Computed values

At the r2SCAN+rVV10 level, La2Pt2Bi in P4/mbm shows a formation energy of -1.18 eV atom⁻¹.
At the r2SCAN+rVV10 level, rhombohedral CsK₄CuSb₂ in R3̄m shows a formation energy of -0.50 eV atom⁻¹.